Computed values

Task: estimate the PET-MAD-S 1.6 (machine-learned potential) result for the (11-20) face of ZnHgS2 [No. 156] (3.9 Å thick layer).
Answer: surface energy γ 0.26 J/m2